Calculations on NaSbTi2O6 (C2/m) with r2SCAN yield a volume per atom of 14.6 Å³/atom. Calculations on trigonal PbHgSnS₃ (P3m1) with PBEsol yield a ΔE_f of -0.36 eV/atom.